{"formula": "ZrSb", "sg": "Fm-3m", "xc": "r2SCAN+rVV10", "shear modulus [GPa]": 46, "Young's modulus [GPa]": 120}
{"formula": "MnV5N3", "sg": "Cm", "xc": "r²SCAN", "shear modulus [GPa]": 137, "Young's modulus [GPa]": 344}
{"formula": "Pb4Fe3ScO4(BO3)4", "sg": "#2", "xc": "r2SCAN+U+rVV10", "shear modulus [GPa]": 37, "Young's modulus [GPa]": 97}
{"formula": "FeMoO3", "sg": "#161", "xc": "r2SCAN+U", "shear modulus [GPa]": 74, "Young's modulus [GPa]": 199}
{"formula": "Nb4Mo2AlBi", "sg": "Pmmm", "xc": "r²SCAN", "shear modulus [GPa]": 87, "Young's modulus [GPa]": 225}
{"formula": "Hf3GeC2", "sg": "#194", "xc": "r²SCAN", "shear modulus [GPa]": 130, "Young's modulus [GPa]": 316}
{"formula": "CuVO3", "sg": "#161", "xc": "r2SCAN+U", "shear modulus [GPa]": 36, "Young's modulus [GPa]": 100}
{"formula": "Cu7MgRh6O14", "sg": "P-1", "xc": "r²SCAN", "shear modulus [GPa]": 39, "Young's modulus [GPa]": 109}
{"formula": "GaGe2As", "sg": "#31", "xc": "r²SCAN", "shear modulus [GPa]": 50, "Young's modulus [GPa]": 122}
{"formula": "FrAcPo2", "sg": "Fm-3m", "xc": "r2SCAN+rVV10", "shear modulus [GPa]": 17, "Young's modulus [GPa]": 44}
{"formula": "NaMgAlIrO6", "sg": "#146", "xc": "r2SCAN+rVV10", "shear modulus [GPa]": 96, "Young's modulus [GPa]": 246}
{"formula": "Ta2Mn3Fe", "sg": "Amm2", "xc": "r²SCAN", "shear modulus [GPa]": 116, "Young's modulus [GPa]": 282}
{"formula": "NaBaCd2GeBi", "sg": "#11", "xc": "r2SCAN+rVV10", "shear modulus [GPa]": 25, "Young's modulus [GPa]": 61}
{"formula": "K9Co7O16", "sg": "P2", "xc": "r2SCAN+U", "shear modulus [GPa]": 19, "Young's modulus [GPa]": 50}
{"formula": "Rb2CrCl5·H2O", "sg": "#62", "xc": "r2SCAN+U", "shear modulus [GPa]": 7, "Young's modulus [GPa]": 18}
{"formula": "DyV2O4", "sg": "#70", "xc": "r2SCAN+U", "shear modulus [GPa]": 76, "Young's modulus [GPa]": 200}
{"formula": "Fe4Be3Si", "sg": "#140", "xc": "PBEsol", "shear modulus [GPa]": 114, "Young's modulus [GPa]": 285}
{"formula": "CaY3H8", "sg": "#221", "xc": "r²SCAN", "shear modulus [GPa]": 52, "Young's modulus [GPa]": 126}
{"formula": "Ti5NiSn2", "sg": "#140", "xc": "PBEsol", "shear modulus [GPa]": 51, "Young's modulus [GPa]": 134}
{"formula": "Li4CoFeS4", "sg": "#156", "xc": "r²SCAN", "shear modulus [GPa]": 14, "Young's modulus [GPa]": 39}
{"formula": "FeRu3", "sg": "Pm-3m", "xc": "r²SCAN", "shear modulus [GPa]": 143, "Young's modulus [GPa]": 362}
{"formula": "HfZr8Os3B12", "sg": "#47", "xc": "r²SCAN", "shear modulus [GPa]": 181.5, "Young's modulus [GPa]": 434}
{"formula": "Ti7Ru5Os4Sb4", "sg": "#160", "xc": "r²SCAN", "shear modulus [GPa]": 107, "Young's modulus [GPa]": 274}
{"formula": "Mn7Al19", "sg": "#164", "xc": "r²SCAN", "shear modulus [GPa]": 71, "Young's modulus [GPa]": 172}